We ran transition-state theory on r²SCAN+rVV10 (no better than guessing on published processes) on the initial uptake of tricarbonyl(trimethylenemethane)ruthenium after the inhibitor 1,2,4-triazole (100 Pa; a layer with a one-molecule gap in each cell wherever it stays) on clean Ru(0001) surface versus an a-SiO2 surface with 4.1 OH groups per nm² (partial pressure of the precursor: 10 Pa) (remark: this method missed its lab check on sticking probabilities; first steps on ideal surfaces, not a film's selectivity; one patch of a glass that a learned potential made; the limits are for a further step that takes 1 s or no time; the reference surface relaxed to a lower form; the slab has a lower form; this approach missed its lab check on selectivity; uptake on Ru(0001) is rough) and found that its lower estimate of log10 of the relative uptake rate, Ru(0001) vs. SiO2, at T = 250 °C is 7.3, its lower estimate of log10 of the relative uptake rate, Ru(0001) vs. SiO2, at T = 350 °C is 7.0, its maximum log10 ratio of uptake rates, Ru(0001) over SiO2, at 250 °C (upper bound) is 8.8 and its maximum log10 ratio of uptake rates, Ru(0001) over SiO2, at 350 °C (upper bound) is 10.3.